When Hf_{C} in 4H-SiC (4H, C(h) site, q = +2, Hf off-site in an interstitial-vacancy-like geometry, no phonon-carrier scattering, n_def = 1e20 cm⁻³) is calculated with r2SCAN + T-matrix and Boltzmann transport (remark: this method missed its lab check on dopants that give free carriers), the average phonon-defect scattering rate at 2 THz due to the mass difference only is 3.9 ns⁻¹, the average phonon-defect scattering rate at 3 THz due to the mass difference only is 46 ns⁻¹, the average phonon-defect scattering rate at 4 THz due to the mass difference only is 630 ns⁻¹, the average phonon-defect scattering rate at 6 THz due to the mass difference only is 140 ns⁻¹, the average phonon-defect scattering rate at 8 THz due to the mass difference only is 64 ns⁻¹ and the average phonon-defect scattering rate at 12 THz due to the mass difference only is 79 ns⁻¹.